Computed values

| Formula | Symmetry | Functional | Near-Fermi-level density of states (DOS, window half-width ≈ 0.4 eV) [states/eV per atom] |
|---|---|---|---|
| Ru2Rh3CoAl6 | No. 47 | DFT-PBE | 0.332 |